BEEF-vdW run on Sn3GaRh4La2 (C222, no. 21), lead substituting for tin (Pb_Sn) (4-fold site), 1 in 9 finished: density of states within about 0.4 eV of the Fermi energy = 0.729 states/eV per atom